At the DFT-LDA level, Ti2VCo3 (P3m1, #156) (at 6 GPa) shows a magnetic moment of 0.1 μB/atom. At the PET-MAD-S 1.6 (machine-learned potential) level, CsBa (C2/m, #12) (-1% uniaxial strain along [010]) shows a volume of 85 Å³/atom. According to PET-MAD-S 1.6 (machine-learned potential), Tl4PbTe3 (I4/mcm, #140) (+1.5% biaxial strain in the (001) plane) has an energy relative to the unstrained cell of 2.383 meV/atom and a mean in-plane stress, positive in tension of 0.743 GPa. According to GFN1-xTB (tight binding), SiGe (P3m1, #156) (+2.4% biaxial strain in the (0001) plane) has an energy relative to the unstrained cell of 12.49 meV/atom and a mean in-plane stress, positive in tension of 3.414 GPa. According to r2SCAN meta-GGA, Zr3TiO6Te2 (Pm, #6) (-0.8% biaxial strain in the (010) plane) has a longest distance from Te to its first shell of neighbours of 2.894 Å. At the PET-MAD-S 1.6+D3(BJ) (machine-learned potential) level, CdZnSSe (Cm, #8) (+3% biaxial strain in the (010) plane) shows a volume of 24 Å³/atom. According to DFT (PBEsol), Ta5TiC6 (Cmmm) (-0.75% uniaxial strain along [100]) (remark: doubtful) has a density of states within about 0.4 eV of the Fermi level of 0.302 states/eV per atom. According to PET-OMAD-S (machine-learned potential), Si2CGe (Cm, #8) (-1.2% uniaxial strain along [100]) has an energy relative to the unstrained cell of 1.434 meV/atom and a uniaxial stress, positive in tension of -2.498 GPa. At the GW (G0W0 from PBE) level, K2NaCl3 (P-3m1) (-1.2% biaxial strain in the (0001) plane) shows a calculated band gap of 7.9 eV. According to MACE-MPA-0 (machine-learned potential), Cs2ZrI6 (Fm-3m, #225) has a longitudinal speed of sound in a polycrystal of 1.568 km/s, a transverse speed of sound in a polycrystal of 0.868 km/s and an elastic Debye temperature of 78.97 K. At the DFT (PBE) level, Sn2GeSi (Pmm2, #25) (+2% biaxial strain in the (001) plane) (remark: without LO-TO splitting) shows a highest zone-center phonon of 318 cm-1. At the HSE06 hybrid DFT level, a 2D sheet of Y2Te2S (on the lattice of Bi2Te2S) shows an ionization potential of 6.4 eV. According to PET-OMat-S (machine-learned potential), LiAlS2 (P3m1, #156) (+3% biaxial strain in the (0001) plane, other dimensions held) has a lowest optical phonon at the zone centre (negative if imaginary) of 99.17 cm⁻¹. At the DFT (PBE) level, NiCu2Ag (P4/mmm) shows a Drude plasma energy (mean over directions) of 5.712 eV, a Drude plasma energy (in the basal plane) of 5.581 eV, a Drude plasma energy (along c) of 5.966 eV, a resistivity times mean free path, ρλ (mean over directions) of 9.294 10⁻¹⁶ Ω m², a resistivity times mean free path, ρλ (in the basal plane) of 9.700 10⁻¹⁶ Ω m² and a resistivity times mean free path, ρλ (along c) of 8.576 10⁻¹⁶ Ω m². At the MACE-MPA-0 (machine-learned potential) level, MgZnHf2O6 (R3) shows a shear modulus (Hill average) of 53.80 GPa, a Young's modulus (Hill average) of 144.0 GPa, an elastic constant C11 of 272.5 GPa, an elastic constant C12 of 132.5 GPa, an elastic constant C13 of 84.17 GPa and an elastic constant C33 of 214.7 GPa. According to LAK, L12 Pt3In (Pm-3m) has a density of states within about 0.2 eV of the Fermi level of 0.748 states/eV per atom and a mean Fermi velocity of 4.085 10⁵ m/s.